Computed values

crystal, system, functional, remark, result
In-Zn-O in the amorphous phase (In:Zn at. ratio 1:2), "O atom (bonded to 2 In and 2 Zn; 3.00 Å from the defect) at an O vacancy holding one H (charge +1; as H on metal; the missing O was bonded to 5 Zn; nearest metals Zn at 1.9 Å, Zn at 2.0 Å, Zn at 2.1 Å, Zn at 2.4 Å and Zn at 2.5 Å)", r²SCAN, such values missed their lab check; a learned potential made the glass, quadrupole coupling C_Q of ¹⁷O -3.12 MHz; field-gradient asymmetry η 0.87
atomic H adsorbed on Al/Co-terminated CoAl(110) precovered with 7.7 CH3 per nm², in-plane cell area 0.91 nm², RPBE//rev-vdW-DF2, the same calculation in rev-vdW-DF2 missed its lab check on clean surfaces, formation energy (against H2(g)) -0.31 eV; change in adsorption energy from the clean surface (positive if weaker) 0.29 eV
a-InGaZnO (In:Ga:Zn = 3:1:1), "In atom (bonded to 5 O; 3.75 Å from the defect) at interstitial H (charge -1; as H on metal; nearest metals Ga at 1.8 Å, In at 1.9 Å, Zn at 3.0 Å, In at 3.4 Å and In at 3.4 Å)", r²SCAN, "not checked against measurements; a learned potential made the glass; usually not the lowest form at this charge; without the cell's charged background, about 0.2 eV higher per unit of positive charge; with the core hole its sign may differ", initial-state In 1s binding-energy shift (relative to its element's mean in the defect-free film) 0.07 eV; initial-state In 1s binding-energy shift (relative to the same atom without the defect) 0.06 eV
inward diffusion of O at the Sc-terminated ScSi(010) surface, "axes c < a < b, 1.7 O atoms/nm², from its most stable site up to 2.15 Å deep to that 2.15 to 4.3 Å deep", r2SCAN+rVV10 on rescaled rev-vdW-DF2 geometries, "not checked against measurements; run without spin, though it may be magnetic", overall barrier (without zero-point energy) 0.34 eV